First-principles data

1. cubic Ta₃Sr₄NaO₁₂ in Im3̄m, no. 229: PBEsol (remark: doubtful) hole effective mass (harmonic mean over directions) 2.578 m_e